With r2SCAN+SOC, we obtain for RbGeSbI6 in P312 a mean electron effective mass of 0.77 electron masses.
With LDA, we obtain for LiTiRhSi in F-43m a mean electron effective mass of 0.69 electron masses.
Calculations on ordered Mg2Sn0.5Si0.5O4 in F-43m with optB86b-vdW yield a mean electron effective mass of 0.34 electron masses.
With GGA-PBEsol, we obtain for the sodium potassium phosphide NaK2P in Fm-3m (remark: doubtful: the gap is so narrow that the bands may be inverted) a mean electron effective mass of 0.08 electron masses.
Calculations on the strontium magnesium selenide SrMgSe2 in R3m with TASK yield a mean electron effective mass of 0.62 electron masses.
Calculations on the sodium magnesium antimonide NaMgSb in F-43m with WC yield a mean electron effective mass of 0.09 electron masses.
Calculations on the barium calcium zinc selenide BaCaZnSe3 in Cmcm with MVS yield a mean electron effective mass of 0.44 electron masses.
Calculations on PtSn2S4Se2 in C2/m with rMS-RPBEl yield a mean electron effective mass of 0.36 electron masses.
With HSE, we obtain for ordered GaP0.5As0.25Sb0.25 in P3m1 a mean electron effective mass of 0.13 electron masses.
With r²SCAN, we obtain for the barium lead tin fluoride BaPbSn2F8 in Imm2 a mean electron effective mass of 1.21 electron masses.
With r²SCAN, we obtain for CuScOTe in P4/nmm a mean electron effective mass of 1.45 electron masses.
With BEEF-vdW, we obtain for Ba3Sr3O2S4 in Cm (remark: doubtful) a mean electron effective mass of 0.51 electron masses.
With SCAN+rVV10, we obtain for BiCa2Ba2Te2Br in I4/mmm (remark: doubtful) a mean electron effective mass of 0.35 electron masses.
With LDA, we obtain for PbGaIO6 in P312 a mean electron effective mass of 0.47 electron masses.
Calculations on the rubidium potassium thallium iodide Rb2KTlI4 in P2/m with rev-vdW-DF2 (remark: doubtful) yield a mean electron effective mass of 0.50 electron masses.
Calculations on the barium gallium niobium oxide Ba2GaNbO6 in Fm-3m with LDA (remark: doubtful) yield a mean electron effective mass of 1.50 electron masses.